DFT results

reaction Ru(EtCp)(dmpd)* + O* → Ru(cyclo[C(CH2CH3)CCHCHCH])(dmpd)* + OH* on Ru(10-15), dmpd: 2,4-dimethylpentadienyl by harmonic transition-state theory on RPBE//rev-vdW-DF2 (remark: an adsorbate's ring lies on the surface, and has nearly left its metal; the barrier may be far too high, as the path may not begin at the reactant's lowest pose) → log10(k_rev/s⁻¹) at 300 °C, per site at unit coverages -9.3
Si2H6 decomposition (Si2H6* → 2 SiH3*) on Si-terminated Mo3Si(110) predosed with 3.7 N(CH3)2 per nm², 1.35 nm² cell by harmonic transition-state theory on r2SCAN+rVV10//rev-vdW-DF2 (remark: the same calculation in rev-vdW-DF2 missed its lab check on clean surfaces' barriers; the layer rearranges into a higher form than its reference, and a lower one may exist; the search may have missed a lower arrangement of the layer) → log10(k_rev/s⁻¹) at 300 °C, per site at unit coverages 11.5, base-10 logarithm of the reaction probability per incident gas molecule at 300 °C, if not blocked by the layer 0.0
reaction Ni(tmeda)(C2H5)Cl* → Ni(tmeda)Cl* + C2H5* on Al-terminated Ni2Al3(10-11), tmeda: tetramethylethylenediamine by harmonic transition-state theory on r2SCAN+rVV10//rev-vdW-DF2 (remark: the same calculation in rev-vdW-DF2 missed its lab check on barriers) → log10(k_rev/s⁻¹) at 300 °C, per site at unit coverages -4.9
reaction W(Cp)* + O* → W(cyclo[CCHCHCHCH])* + OH* on W(110) by harmonic transition-state theory on r2SCAN+rVV10//rev-vdW-DF2 (remark: the same calculation in rev-vdW-DF2 missed its lab check on barriers; an adsorbate's ring lies on the surface, and has nearly left its metal) → log10(k_rev/s⁻¹) at 300 °C, per site at unit coverages 8.0
SiH3Cl* dissociation into SiH3* and Cl* on the Si-terminated (112) surface of tetragonal MoSi2 with 16.9 preadsorbed F atoms per nm², 1.24 nm² cell by harmonic transition-state theory on rev-vdW-DF2 (remark: this method missed its lab check on clean surfaces' barriers; the surface itself rearranges; the layer rearranges into a higher form than its reference, and a lower one may exist; the layer has a lower arrangement that the search missed; may include a further rebuilding of the surface) → log10(k_rev/s⁻¹) at 300 °C, per site at unit coverages -0.4
decomposition of surface-bound SiH2I2 to surface-bound SiH2I and I on Si-terminated IrSi(011) (b < a < c) bearing an F precoverage of 5.1 per nm², 1.57 nm² cell by harmonic transition-state theory on r2SCAN+rVV10//rev-vdW-DF2 (remark: the same calculation in rev-vdW-DF2 missed its lab check on clean surfaces' barriers; a bond is so stretched that an adsorbate may be little more than its pieces; an adsorbed state may be short-lived) → log10(k_rev/s⁻¹) at 300 °C, per site at unit coverages -11.6
the reaction Rh(EtCp)(chd)* → Rh(chd)* + (EtCp)* on Rh(100), chd: 1,3-cyclohexadiene by harmonic transition-state theory on RPBE//rev-vdW-DF2 (remark: the path may rise further; only an estimate, as no saddle converged) → log10(k_rev/s⁻¹) at 300 °C, per site at unit coverages -7.0, log10 of the reactive uptake coefficient per gas-surface collision at T = 300 °C -8.9
elementary step RhCl(CO)(ads) → RhCl(ads) + CO(ads) on MnP-structured RhSi(011) (cell axes b < a < c) terminated by Si, at Si precoverage of 15.2 nm⁻², 1.58 nm² cell by harmonic transition-state theory on optB88-vdW//rev-vdW-DF2 (remark: the same calculation in rev-vdW-DF2 missed its lab check on clean surfaces' barriers; the surface itself rearranges; the barrier may be too high, as the path starts above the reactants' lowest state) → log10(k_rev/s⁻¹) at 300 °C, per site at unit coverages 7.0
reaction HI* → H* + I* on Ru/Si-terminated CsCl-type RuSi(110) precovered with 5.1 I per nm², 0.97 nm² cell by harmonic transition-state theory on r2SCAN+rVV10//rev-vdW-DF2 (remark: the same calculation in rev-vdW-DF2 missed its lab check on clean surfaces' barriers; the layer rearranges into a higher form than its reference, and a lower one may exist) → log10(k_rev/s⁻¹) at 300 °C, per site at unit coverages 9.5
the reaction MoH2Cp2* + O* → MoH2(Cp)* + cyclo[CH(O)CHCHCHCH]* on Mo(111) by harmonic transition-state theory on r2SCAN+rVV10//rev-vdW-DF2 (remark: the same calculation in rev-vdW-DF2 missed its lab check on barriers; the barrier may be far too high, as the path may not begin at the reactant's lowest pose; DFT didn't follow the whole path) → log10(k_rev/s⁻¹) at 300 °C, per site at unit coverages 1.5
SiH2I2* → SiHI2* + H* on Co-precovered, Si-terminated CoSi2(111) (5.4 Co/nm²), 1.12 nm² cell by harmonic transition-state theory on rev-vdW-DF2 (remark: this method missed its lab check on clean surfaces' barriers; no saddle was found on the path) → log10(k_rev/s⁻¹) at 300 °C, per site at unit coverages 7.1, log10 of the reactive uptake coefficient per gas-surface collision at T = 300 °C 0.0
reaction Al(CH3)3I* → Al(CH3)3* + I* on Al-terminated D023-ZrAl3(110) by harmonic transition-state theory on rev-vdW-DF2 (remark: this method missed its lab check on barriers; only an estimate, as no saddle converged) → log10(k_rev/s⁻¹) at 300 °C, per site at unit coverages 7.6
reaction NiCp(NO)* + H* → Ni(NO)* + CpH* on Ni(111) by harmonic transition-state theory on optB88-vdW//rev-vdW-DF2 (remark: the same calculation in rev-vdW-DF2 missed its lab check on barriers; a ligand is bound by another atom than usual; the path's real top is probably higher; only an estimate, as no saddle converged) → log10(k_rev/s⁻¹) at 300 °C, per site at unit coverages 7.6
reaction Sc(CH3)Cp2* → ScCp2* + CH3* on Al/Sc-terminated Al3Sc(111) by harmonic transition-state theory on RPBE//rev-vdW-DF2 → log10(k_rev/s⁻¹) at 300 °C, per site at unit coverages 8.5
bond scission of adsorbed N2O that gives N2* and O* on platinum (111) by harmonic transition-state theory on RPBE//rev-vdW-DF2 → log10(k_rev/s⁻¹) at 300 °C, per site at unit coverages -5.4, log10 of the reactive uptake coefficient per gas-surface collision at T = 300 °C -11.7
reaction H2* → 2 H* on Al-terminated θ-CuAl2(001) precovered with 21.9 H per nm², 1.46 nm² cell by harmonic transition-state theory on RPBE//rev-vdW-DF2 (remark: the surface itself rearranges; the layer rearranges into a higher form than its reference, and a lower one may exist) → log10(k_rev/s⁻¹) at 300 °C, per site at unit coverages 7.0, base-10 logarithm of the reaction probability per incident gas molecule at 300 °C, if not blocked by the layer -16.3
surface reaction HCOOH* → CHOH* + O* over Ir(211) in the presence of 1.6 adsorbed acac groups per nm², 1.82 nm² cell, acac: acetylacetonate by harmonic transition-state theory on optB88-vdW//rev-vdW-DF2 (remark: the same calculation in rev-vdW-DF2 missed its lab check on clean surfaces' barriers; the layer has a lower arrangement that the search missed; counts from the reactant's rearranged layer; the top may be too high, as its layer is in a higher form than the reactant's; the search may have missed a lower arrangement of the layer) → log10(k_rev/s⁻¹) at 300 °C, per site at unit coverages 0.5
reaction AlCpI* → AlI* + (Cp)* on Al/Cu-terminated η2-CuAl(001) (axes b < c < a) by harmonic transition-state theory on RPBE//rev-vdW-DF2 (remark: the saddle has no imaginary mode on a rigid slab) → log10(k_rev/s⁻¹) at 300 °C, per site at unit coverages 5.6
SiH3Cl* → SiH3* + Cl* on I-precovered, Si-terminated NbSi2(10-12) (5.2 I/nm²), 1.53 nm² cell by harmonic transition-state theory on rev-vdW-DF2 (remark: this method missed its lab check on clean surfaces' barriers; the layer rearranges into a higher form than its reference, and a lower one may exist; an adsorbed state may be short-lived; the saddle has no imaginary mode on a rigid slab; the surface itself rearranges) → log10(k_rev/s⁻¹) at 300 °C, per site at unit coverages 3.5
the reaction COH* → OH* + C* on Al/Co-terminated CoAl(110) by harmonic transition-state theory on r2SCAN+rVV10//rev-vdW-DF2 (remark: the same calculation in rev-vdW-DF2 missed its lab check on barriers; the slab's lower magnetic state isn't used) → log10(k_rev/s⁻¹) at 300 °C, per site at unit coverages -2.0
the reaction SiHCl3* → SiHCl2* + Cl* on Si-terminated NiSi2(111) precovered with 15.6 Ni per nm², 1.15 nm² cell by harmonic transition-state theory on RPBE//rev-vdW-DF2 (remark: may be too fast, as any rise to the separated fragments isn't counted; a reactant or product has no intact minimum) → log10(k_rev/s⁻¹) at 300 °C, per site at unit coverages 7.5
SiH4* dissociating to SiH3* + H* on Co/Si-terminated CoSi(100) at 1.3 iPr-amd/nm², 1.56 nm² cell, iPr-amd: N,N'-diisopropylacetamidinate by harmonic transition-state theory on r2SCAN+rVV10//rev-vdW-DF2 (remark: the same calculation in rev-vdW-DF2 missed its lab check on clean surfaces' barriers; the saddle has no imaginary mode on a rigid slab; the saddle is mainly another motion than the bond's breaking; the slab's lower magnetic state isn't used) → log10(k_rev/s⁻¹) at 300 °C, per site at unit coverages 7.2, base-10 logarithm of the reaction probability per incident gas molecule at 300 °C, if not blocked by the layer 0.0
acac dissociation from adsorbed Al(acac)Cl2 to AlCl2* + acac* on Al-terminated NiAl(100), acac: acetylacetonate by harmonic transition-state theory on r2SCAN+rVV10//rev-vdW-DF2 (remark: the same calculation in rev-vdW-DF2 missed its lab check on barriers; DFT didn't follow the whole path) → log10(k_rev/s⁻¹) at 300 °C, per site at unit coverages 10.2, log10 of the reactive uptake coefficient per gas-surface collision at T = 300 °C 0.0
dissociation of adsorbed SiH2Cl2 into adsorbed SiHCl2 and adsorbed H on Ni-terminated δ-Ni2Si(100), axes ordered b < a < c, at a PF3 precoverage of 2.9 nm⁻², 1.05 nm² cell by harmonic transition-state theory on optB88-vdW//rev-vdW-DF2 (remark: the same calculation in rev-vdW-DF2 missed its lab check on clean surfaces' barriers; the layer rearranges into a higher form than its reference, and a lower one may exist) → log10(k_rev/s⁻¹) at 300 °C, per site at unit coverages 10.2, base-10 logarithm of the reaction probability per incident gas molecule at 300 °C, if not blocked by the layer 0.0
elementary step *SiBrI → *SiI + *Br on the Si/Ti-terminated (131) facet of TiSi2 (C54 structure, a < b < c) by harmonic transition-state theory on r2SCAN+rVV10//rev-vdW-DF2 (remark: the same calculation in rev-vdW-DF2 missed its lab check on barriers; further bonds break past the saddle) → log10(k_rev/s⁻¹) at 300 °C, per site at unit coverages 7.6
reaction Si3H8* → SiH3SiH2* + SiH3* on Ni/Si-terminated NiSi(111) precovered with 1.9 dmap per nm², 1.54 nm² cell, dmap: 1-dimethylamino-2-propoxide by harmonic transition-state theory on RPBE//rev-vdW-DF2 (remark: the layer has a lower arrangement that the search missed; getting through the layer probably has a higher barrier; only an estimate, as no saddle converged) → log10(k_rev/s⁻¹) at 300 °C, per site at unit coverages -7.2, base-10 logarithm of the reaction probability per incident gas molecule at 300 °C, if not blocked by the layer -20.8
the reaction Ru(C2H4)Cl(CO)3* → RuCl(CO)3* + C2H4* on Al/Ru-terminated RuAl(110) by harmonic transition-state theory on optB88-vdW//rev-vdW-DF2 (remark: the same calculation in rev-vdW-DF2 missed its lab check on barriers; no saddle was found on the path) → log10(k_rev/s⁻¹) at 300 °C, per site at unit coverages 5.2
the reaction Al(CH3)* → Al* + CH3* on Al/Rh-terminated RhAl(110) precovered with 5.9 Al(CH3) per nm², 1.01 nm² cell by harmonic transition-state theory on optB88-vdW//rev-vdW-DF2 (remark: the same calculation in rev-vdW-DF2 missed its lab check on clean surfaces' barriers; the layer rearranges into a higher form than its reference, and a lower one may exist; the barrier may be too high, as the path starts above the reactants' lowest state; the saddle has no imaginary mode on a rigid slab) → log10(k_rev/s⁻¹) at 300 °C, per site at unit coverages 10.9
the reaction W(CH3)* → W* + CH3* on Si-terminated tetragonal WSi2(112) precovered with 14.5 Si per nm², 1.24 nm² cell by harmonic transition-state theory on optB88-vdW//rev-vdW-DF2 (remark: the same calculation in rev-vdW-DF2 missed its lab check on clean surfaces' barriers; an adsorbed state may be short-lived; the surface itself rearranges; the search may have missed a lower arrangement of the layer) → log10(k_rev/s⁻¹) at 300 °C, per site at unit coverages -3.8
the reaction Si3H8* + Br* → SiH3SiH2SiH2* + HBr* on Sc/Si-terminated ScSi(010) (axes c < a < b) by harmonic transition-state theory on rev-vdW-DF2 (remark: this method missed its lab check on barriers; an adsorbate has partly split; no saddle, and the path may rise further) → log10(k_rev/s⁻¹) at 300 °C, per site at unit coverages 7.9
decomposition of adsorbed CNH2 to adsorbed NH2 and adsorbed atomic carbon on Si/Ti-terminated Ti5Si3(0001) by harmonic transition-state theory on r2SCAN+rVV10//rev-vdW-DF2 (remark: the same calculation in rev-vdW-DF2 missed its lab check on barriers; run without spin, with rev-vdW-DF2's change with spin added; the program warned about an electronic state; an adsorbed atom has sunk below the surface; a lower path, on which other bonds change too, may exist) → log10(k_rev/s⁻¹) at 300 °C, per site at unit coverages -27.2
Si(CH3)3(N(C(CH3)(NCH3))(CH3))* -> Si(CH3)2(N(C(CH3)(NCH3))(CH3))* + CH3* on Co(0001) by harmonic transition-state theory on RPBE//rev-vdW-DF2 → log10(k_rev/s⁻¹) at 300 °C, per site at unit coverages -4.9, log10 of the reactive uptake coefficient per gas-surface collision at T = 300 °C -29.4